First-principles data

HSE06 + SOC run on CuInHfS4 (space group Imma), electrons finished: 900 K Seebeck coefficient when doped to 1e+18 carriers per cubic centimeter = -546 μV K⁻¹, 900 K Seebeck coefficient when doped to 1e+19 carriers per cubic centimeter = -352 μV K⁻¹, 900 K Seebeck coefficient when doped to 1e+20 carriers per cubic centimeter = -180 μV K⁻¹, 900 K Seebeck coefficient when doped to 1e+21 carriers per cubic centimeter = -78 μV K⁻¹
HSE06 + SOC run on Ag2CuPO4 (space group P1, triclinic), n-type conduction finished: 900 K Seebeck coefficient when doped to 1e+18 carriers per cubic centimeter = -602 μV K⁻¹, 900 K Seebeck coefficient when doped to 1e+19 carriers per cubic centimeter = -404 μV K⁻¹, 900 K Seebeck coefficient when doped to 1e+20 carriers per cubic centimeter = -212 μV K⁻¹, 900 K Seebeck coefficient when doped to 1e+21 carriers per cubic centimeter = -65 μV K⁻¹
HSE06 + SOC run on silver bismuth sulfide Ag3BiS3 (space group R3c, rhombohedral), hole transport finished: 900 K Seebeck coefficient when doped to 1e+18 carriers per cubic centimeter = 548 μV K⁻¹, 900 K Seebeck coefficient when doped to 1e+19 carriers per cubic centimeter = 353 μV K⁻¹, 900 K Seebeck coefficient when doped to 1e+20 carriers per cubic centimeter = 169 μV K⁻¹
r2SCAN + SOC run on TeO2 (space group Pmc21), electrons finished: 900 K Seebeck coefficient when doped to 1e+18 carriers per cubic centimeter = -760 μV K⁻¹, 900 K Seebeck coefficient when doped to 1e+19 carriers per cubic centimeter = -562 μV K⁻¹, 900 K Seebeck coefficient when doped to 1e+20 carriers per cubic centimeter = -364 μV K⁻¹, 900 K Seebeck coefficient when doped to 1e+21 carriers per cubic centimeter = -176 μV K⁻¹
r2SCAN + SOC run on elemental silicon-III, hole transport (remark: The undoped crystal's own electrons and holes change the coefficient by 10 μV/K or more up to 10²⁰ per cm³ at 300 K, up to 10²⁰ at 600 K and up to 10²⁰ at 900 K, and the second set's often at heavier doping and lower temperature too. Those values, of which some even have their sign reversed, hang on the overlap, and on giving electrons and holes the same relaxation time. r2SCAN can close a real gap. HSE06 gives these bands no gap) finished: 900 K Seebeck coefficient when doped to 1e+18 carriers per cubic centimeter = -17 μV K⁻¹, 900 K Seebeck coefficient when doped to 1e+19 carriers per cubic centimeter = -13 μV K⁻¹, 900 K Seebeck coefficient when doped to 1e+20 carriers per cubic centimeter = 33 μV K⁻¹, 900 K Seebeck coefficient when doped to 1e+21 carriers per cubic centimeter = 82 μV K⁻¹
HSE06 + SOC run on C8H6CdCl2N4 (space group Cmcm), electrons finished: 900 K Seebeck coefficient when doped to 1e+18 carriers per cubic centimeter = -752 μV K⁻¹, 900 K Seebeck coefficient when doped to 1e+19 carriers per cubic centimeter = -554 μV K⁻¹, 900 K Seebeck coefficient when doped to 1e+20 carriers per cubic centimeter = -355 μV K⁻¹, 900 K Seebeck coefficient when doped to 1e+21 carriers per cubic centimeter = -147 μV K⁻¹
r2SCAN + SOC run on Sr6Te3SeS2 (space group C2/m, monoclinic), hole transport finished: 900 K Seebeck coefficient when doped to 1e+18 carriers per cubic centimeter = 597 μV K⁻¹, 900 K Seebeck coefficient when doped to 1e+19 carriers per cubic centimeter = 400 μV K⁻¹, 900 K Seebeck coefficient when doped to 1e+20 carriers per cubic centimeter = 219 μV K⁻¹, 900 K Seebeck coefficient when doped to 1e+21 carriers per cubic centimeter = 96 μV K⁻¹
r2SCAN + SOC run on yttrium titanium oxide Y4Ti3O12 (space group P-1, triclinic), n-type conduction (remark: The electrons are so heavy that they may hop rather than move in bands, which the calculation assumes) finished: 900 K Seebeck coefficient when doped to 1e+18 carriers per cubic centimeter = -784 μV K⁻¹, 900 K Seebeck coefficient when doped to 1e+19 carriers per cubic centimeter = -586 μV K⁻¹, 900 K Seebeck coefficient when doped to 1e+20 carriers per cubic centimeter = -387 μV K⁻¹, 900 K Seebeck coefficient when doped to 1e+21 carriers per cubic centimeter = -187 μV K⁻¹